First-principles data

When CsVS₂O₈ (C2/m) is calculated with HSE06, the maximum local spin moment is 1.867 μ_B.